gas-phase dissociation TiCl3(OSiMe3)⁺ → TiCl3 + OSiMe3⁺ (rearranged) by ωB97M-V//ωB97X-D3(BJ) (remark: not checked against measurements) → D(0 K) 0.88 eV
bare NiSi (010) substrate (Pnma axes, b < a, c), N atom (bonded to 2 N, and to Si of the surface) of intact adsorbed benzotriazole, areal coverage of 0.89 per square nanometer by r2SCAN on r2SCAN+rVV10 geometries (remark: the thin slab distorts; the surface is metastable, as it has a lower form) → Bader effective charge of nitrogen in the ground state -0.66 e, final-state Bader charge of N, including the core-hole charge -0.67 e, screening electrons gained by the adsorbate with the core hole (Bader count, which overstates charge transfer) 0.64
a single Ru adatom on Cu(111) with Ag in a quarter of its top layer by transition-state theory on RPBE with r2SCAN+rVV10's prefactor (remark: not checked against measurements; the added element's arrangement is assumed; the prefactor is assumed, and may be tenfold off) → exchange rate per path with a surface atom at 25 °C 0.36 s⁻¹, exchange rate per path with a surface atom at 100 °C 140 s⁻¹, exchange rate per path with a surface atom at 250 °C 130000 s⁻¹, exchange rate per path with a surface atom at 400 °C 5.5e+06 s⁻¹
CaSi2 (R-3m), V_{Ca} center by r²SCAN → point-defect relaxation volume from a 192-site supercell calculation -2.7 Å^3, minimum distance between the vacant lattice site and Si 2.96 Å
polar orthorhombic (Pca21) HfO2 with Si on 6.25% of the cation sites, Hf30Si2O64 SQS supercell, one configuration, matched to the polar phase's (001) plane at -1% biaxial strain, own lowest-energy orientation by r2SCAN+rVV10 → volume/cation 32.50 Å^3, average in-plane stress (positive = tensile, negative = compressive) -4.2 GPa
overlayer of Cl atoms on TiSi(210) (Si termination, b < c < a), 0.97 nm² surface supercell by RPBE//rev-vdW-DF2 (remark: not checked against measurements) → E_form per adsorbate (mean, 8.2 nm⁻², Cl2(g) reference) -1.53 eV, E_form per adsorbate (mean, 10.3 nm⁻², Cl2(g) reference) -1.23 eV
anatase TiO2 co-doped with 2 Ga on Ti and 2 Cl on O sites per 8 formula units, most stable of the configurations tested, unstressed, P21 space group, axes in the ideal anatase setting with a ≤ b by r2SCAN+rVV10 (remark: this method missed its lab check; the anatase cell is probably only metastable) → a-axis soft-mode frequency 301 cm⁻¹, b-axis soft-mode frequency 301 cm⁻¹, soft-mode frequency along the c axis 180 cm⁻¹, soft-mode fraction of the ionic dielectric constant along a 0.17, proportion of the ionic dielectric response along b arising from the soft phonon 0.17, proportion of the ionic dielectric response along c arising from the soft phonon 0.15
reaction Al(C2H5)3(g) + RuO4(g) → RuAl(s) + 3/2 C2H4(g) + 3/2 C2H6(g) + 2 O2(g) by RPBE//rev-vdW-DF2 (remark: this method missed its lab check, putting depositions too far uphill) → ΔE_elec of reaction 2.11 eV, reaction free energy ΔG(T = 200 °C, pi = 1 bar for each gas) 0.13 eV, reaction free energy ΔG(T = 300 °C, pi = 1 bar for each gas) -0.26 eV, reaction free energy ΔG(T = 400 °C, pi = 1 bar for each gas) -0.65 eV
elementary step C2H5* → C2H4* + H* on the Ru/Si-terminated (110) surface of RuSi in the CsCl structure type by rev-vdW-DF2 → dTS(C-H), breaking bond 1.54 Å, rigid-slab imaginary frequency at the first-order saddle point, given as a positive number 771 cm⁻¹, Bader charge on the adsorbate in the transition state (net) -0.11 e, ZPE(TS) − ZPE(reactant state) -0.14 eV
bilayer of GaSe-type Ga2SSe (Se-Ga-Ga-S from the bottom) on H-MoTe2 in AbA BaaB stacking, stacking order: bottom → top, anions: uppercase, in-plane lattices: strained to match by rev-vdW-DF2 (remark: not checked against measurements) → valence band maximum with respect to the top-surface vacuum level -5.420 eV, conduction band minimum relative to the top vacuum level -4.440 eV
GaMe3 adsorbed on bare Si0.5Ge0.5(100), with buckled dimers (p(2×2)), coverage 0.82 per nm², reacted: split into GaC2H6 (on Ge) and CH3 (on Si), 1 Ga-C bond opened by RPBE-D3//r2SCAN+rVV10 (remark: the same calculation in r2SCAN+rVV10 missed its lab check; one random arrangement of the alloy) → reactive chemisorption energy, gas-phase reference (negative = exothermic) -2.13 eV
manganese segregated at the Cu(111)∥Al-terminated wz-AlN(0001) coincidence interface, one solute per 0.72 nm² of interface, lattice-matched at 13:9 surface cells with a 13.9° twist, mismatch strain of -2.2% and -2.2% taken up by AlN by RPBE (remark: the same calculation in r2SCAN missed its lab check; an idealized interface, with no sites tried inside the AlN; the host has moments that may be an artifact; the conductor would break within itself first; includes a transfer of charge that parted faces wouldn't have) → solute-induced change in the work of separation per solute atom in the Rice-Wang model, solute on the AlN side after fracture (negative = embrittling) 0.36 eV
SiO2 on 3C-SiC(001), mean line of the regular Si atoms inside the amorphous SiO2 in a stack by PBEsol ΔSCF on HSE06 geometries (remark: one small model of the interface; the frozen core made Si's shifts 12% too large in test molecules; includes this model's interface dipole) → core-level Si 2p binding-energy shift (relative to the mean line inside the 3C-SiC) 2.37 eV
bare α-Al2O3(0001), recoil ejection of O from the surface, kick along the outward normal to the O atom, which has 3 O-Al bonds to the surface and lies 0.14 Å below the highest atom, 1.37 nm² cell at 0 K, one trajectory after a recoil of 14.14 eV by r2SCAN molecular dynamics → potential energy gain after 4.19 fs 1.26 eV, potential energy gain after 8.7 fs 3.61 eV, potential energy gain after 12.9 fs 5.50 eV, potential energy gain after 18.65 fs 6.88 eV, potential energy gain after 25.05 fs 7.58 eV, potential energy gain after 32 fs 8.09 eV
4H polytype of SiC (P6₃mc) with bismuth substituted for 2.78% of its carbon atoms (1.3×10²¹ dopants per cm³), ordered array of neutral impurities on hexagonal (h) sites, 4 nearest-neighbor Si, pure host's r2SCAN lattice, local symmetry 3m, spin-orbit coupling neglected by LAK on r2SCAN geometries (remark: not checked against measurements; another form is close in energy, and other methods may prefer it; its carriers are neither clearly free nor bound; the valence band edge is ill-defined) → calculated mean energy of the third-lowest majority-spin impurity band in the gap (above the valence band edge) 2.65 eV, calculated bottom of the third-lowest majority-spin impurity band in the gap (above the valence band edge) 2.39 eV, calculated top of the third-lowest majority-spin impurity band in the gap (above the valence band edge) 2.90 eV, filling of the third-lowest majority-spin impurity band in the gap 96 %, share on Bi of the third-lowest majority-spin impurity band in the gap 7.0 %, share on Bi's neighbors of the third-lowest majority-spin impurity band in the gap 20 %
beta-Si3N4, Sn_{Si} center, q = -2, Sn relaxed off-site to a vacancy–interstitial-like geometry, no electron–phonon scattering, defect density 1e20 cm⁻³, isotropic average by HSE06 (partly with r2SCAN force constants) + T-matrix and Boltzmann transport (remark: the same calculation in r2SCAN missed its lab check on dopants that give free carriers; the defect's scattering is probably a little low; this method makes the pure crystal's conductivity far too high) → lattice thermal conductivity (LTC) at T = 200 K 82.6 W/m·K, lattice thermal conductivity (LTC) at T = 400 K 52.4 W/m·K, lattice thermal conductivity (LTC) at T = 600 K 40.1 W/m·K
a free-standing (101) film of 5 cation layers cut from tetragonal (P42/nmc) Hf0.5Zr0.5O2, indexed on a 3.6 × 3.6 × 5.2 Å cell, Hf and Zr in alternate planes, with 1 HF taken up on each face per 45 Å² cell by r2SCAN+rVV10 (remark: not checked against measurements; sensitive to the arrangement of H) → ⟨d(OH–cation)⟩ for OH shared by 2 cations (higher-vacuum-level surface) 2.22 Å, average Bader charge of OH bonded to 2 cations on the surface with the higher vacuum level -0.69 e
the gas-phase dissociative electron attachment e⁻ + SnMe3(NH2) → SnMe3⁻ + NH2 by CCSD(T)//ωB97X-D3(BJ) (remark: not checked against measurements) → thermodynamic threshold energy at 0 K 1.72 eV
TaHgS2 (R-3m), geometry optimized at the r²SCAN level by r2SCAN + SOC (remark: without dispersion, so weakly bound layers or chains may lie too far apart; the lattice has imaginary phonons at 295 K in one or more functionals) → specific Sharvin conductance, (0001) plane 0.160 ×10¹⁵ S/m², specific Sharvin conductance, (10-10) plane 0.472 ×10¹⁵ S/m², specific Sharvin conductance, (11-20) plane 0.466 ×10¹⁵ S/m², specific Sharvin conductance, (10-11) plane 0.468 ×10¹⁵ S/m²
CO adsorbed on the clean MgO(100) surface, adsorbed as the whole molecule, 0.71 per square nanometre by HSE06-D3//r2SCAN+rVV10 → adsorbate binding energy Eb (more negative = stronger binding) -0.32 eV
Al2O3 on InGaZnO4 (both amorphous), O atom (bonded to 3 Al at 1.76 to 1.89 Å; 2.7 Å from the defect's centre; 2.4 Å into the amorphous Al2O3 from the interface) at an O vacancy (charge +2; 2.0 Å into the amorphous Al2O3 from the interface) in a stack by HSE06 ΔSCF (remark: atoms' shifts narrowly missed their lab check; one small model of the interface; includes a wider rearrangement of the stack; the band offset between the layers probably has the wrong sign) → ΔBE(O 1s) vs. the interior mean of defect-free amorphous InGaZnO4 0.47 eV
Si, B_{Si}-Cu_{i} complex, ground-state structure at each charge state q by HSE → relaxation volume in charge state 0 -10.4 Å^3, rate of change of formation energy with (001) in-plane biaxial tensile strain at charge 0 80 meV/%, lowest slope of formation energy vs. tensile strain among defect orientations, uniaxial stress along [110], charge 0 32 meV/%, highest slope of formation energy vs. tensile strain among defect orientations, uniaxial stress along [110], charge 0 43 meV/%
molecular H2 interstitial defect in low-density a-InGaZnO4 (4.75 g/cc), mean over near-void sites by HSE06 + transition-state theory with r2SCAN prefactors (remark: a learned potential made the glass; not checked against measurements) → log10 k, k in s⁻¹, for the lowest-barrier conversion H2 → one H on metal + one hydroxyl, charge state 0, 100 °C 6.9, log10 k, k in s⁻¹, for the lowest-barrier conversion H2 → one H on metal + one hydroxyl, charge state 0, 250 °C 8.2, log10 k, k in s⁻¹, for the lowest-barrier conversion H2 → one H on metal + one hydroxyl, charge state 0, 400 °C 8.9
ZB Ga0.75Sc0.25N containing 8.33% aluminum (cation basis), zero external stress, random alloy modelled by one Ga32Sc12Al4N48 SQS by HSE06 on r2SCAN+rVV10 geometries (remark: not checked against measurements) → energy relative to the wurtzite-type (B4) structure 58.0 meV per formula unit